First-principles data

an isolated pair of neutral B and Co atoms, lowest electronic state found, head-on collision, by centre-of-mass energy by scalar-relativistic PBE0 (remark: not checked against measurements) → distance of closest approach (at 1 eV) 1.261 Å, distance of closest approach (at 3 eV) 1.189 Å, distance of closest approach (at 10 eV) 1.042 Å, distance of closest approach (at 30 eV) 0.871 Å, distance of closest approach (at 100 eV) 0.675 Å, distance of closest approach (at 300 eV) 0.4972 Å
isolated system of one neutral cobalt atom and one neutral hafnium atom, lowest state found, head-on (180° c.m. scattering), c.m. energies by scalar-relativistic ωB97M-V (remark: not checked against measurements) → distance of closest approach (at 300 eV) 0.838 Å, distance of closest approach (at 1000 eV) 0.636 Å, distance of closest approach (at 3000 eV) 0.4627 Å
isolated system of one neutral helium atom and one neutral zirconium atom, lowest state found, head-on (180° c.m. scattering), c.m. energies by scalar-relativistic LDA (remark: not checked against measurements) → distance of closest approach (at 1 eV) 1.579 Å, distance of closest approach (at 3 eV) 1.391 Å, distance of closest approach (at 10 eV) 1.150 Å, distance of closest approach (at 30 eV) 0.902 Å, distance of closest approach (at 100 eV) 0.639 Å, distance of closest approach (at 300 eV) 0.4399 Å
isolated system of one neutral titanium atom and one neutral lanthanum atom, lowest state found, head-on (180° c.m. scattering), c.m. energies by scalar-relativistic Hartree-Fock (remark: not checked against measurements) → distance of closest approach (at 3 eV) 2.137 Å, distance of closest approach (at 10 eV) 1.761 Å, distance of closest approach (at 30 eV) 1.450 Å, distance of closest approach (at 100 eV) 1.134 Å, distance of closest approach (at 300 eV) 0.872 Å, distance of closest approach (at 1000 eV) 0.613 Å
isolated system of one neutral beryllium atom and one neutral nickel atom, lowest state found, head-on (180° c.m. scattering), c.m. energies by scalar-relativistic r2SCAN (remark: not checked against measurements) → distance of closest approach (at 1 eV) 1.342 Å, distance of closest approach (at 3 eV) 1.240 Å, distance of closest approach (at 10 eV) 1.059 Å, distance of closest approach (at 30 eV) 0.863 Å, distance of closest approach (at 100 eV) 0.653 Å, distance of closest approach (at 300 eV) 0.4658 Å
isolated system of one neutral titanium atom and one neutral iridium atom, lowest state found, head-on (180° c.m. scattering), c.m. energies by scalar-relativistic ωB97M-V (remark: not checked against measurements; lacks spin-orbit coupling, which matters here) → distance of closest approach (at 1 eV) 1.586 Å, distance of closest approach (at 3 eV) 1.535 Å, distance of closest approach (at 10 eV) 1.424 Å, distance of closest approach (at 30 eV) 1.268 Å, distance of closest approach (at 100 eV) 1.054 Å
isolated system of one neutral molybdenum atom and one neutral mercury atom, lowest state found, head-on (180° c.m. scattering), c.m. energies by scalar-relativistic PBE0 (remark: not checked against measurements) → distance of closest approach (at 1000 eV) 0.738 Å, distance of closest approach (at 3000 eV) 0.539 Å
isolated system of one neutral potassium atom and one neutral calcium atom, lowest state found, head-on (180° c.m. scattering), c.m. energies by scalar-relativistic ωB97M-V (remark: not checked against measurements) → distance of closest approach (at 1 eV) 2.864 Å, distance of closest approach (at 3 eV) 2.233 Å, distance of closest approach (at 10 eV) 1.724 Å, distance of closest approach (at 30 eV) 1.356 Å, distance of closest approach (at 100 eV) 0.985 Å, distance of closest approach (at 300 eV) 0.728 Å